Within PBEsol+DMFT, Co₂HfB₂ (I4/mmm) is found to have a largest long-lived d-shell local moment in the paramagnetic state of 0.053 μ_B, a largest unscreened (instantaneous) d-shell local moment of 1.423 μ_B and a QP mass enhancement of 1.181.